First-principles data

Co$_{Si}$ in Cu$_2$ZnSiTe$_2$Se$_2$ (space group C2) was studied in r²SCAN, against HSE06's band edges, where its defect-related photoluminescence (PL) peak energy equals 0.82 eV and its classical carrier capture barrier ΔE$_b$ equals 3.36 eV.

Within r²SCAN, against HSE06's band edges, vanadium incorporated on the Cu sublattice in Cu$_3$In$_2$GaSe$_6$ (space group C2) is found to have a defect-related photoluminescence (PL) peak energy of 0.35 eV and a classical carrier capture barrier ΔE$_b$ of 0.14 eV.

Pd$_{Fe}$ in frohbergite (FeTe$_2$) was studied in r²SCAN, against HSE06's band edges, where its defect-related photoluminescence (PL) peak energy equals 0.76 eV and its classical carrier capture barrier ΔE$_b$ equals 3.71 eV.

Within r²SCAN, against HSE06's band edges, Cu$_{Ga}$ in monoclinic Ga$_2$Se$_3$ is found to have a defect-related photoluminescence (PL) peak energy of 0.45 eV and a classical carrier capture barrier ΔE$_b$ of 0.31 eV.

Within r²SCAN+rVV10, against HSE06's band edges, B$_{C}$ in CO$_2$ phase I (remark: relaxed again to a volume 8% smaller than its try's) is found to have a defect-related photoluminescence (PL) peak energy of 4.37 eV and a classical carrier capture barrier ΔE$_b$ of 13.39 eV.

Within r²SCAN, against HSE06's band edges, Ga$_{Si}$ in Ca$_3$Si$_2$O$_7$ (space group P2$_1$/c) is found to have a defect-related photoluminescence (PL) peak energy of 2.93 eV and a classical carrier capture barrier ΔE$_b$ of 1.60 eV.

As$_{O}$ in Sc$_2$O$_3$ (space group R-3c) was studied in r²SCAN, against HSE06's band edges, where its defect-related photoluminescence (PL) peak energy equals 2.46 eV and its classical carrier capture barrier ΔE$_b$ equals 1.54 eV.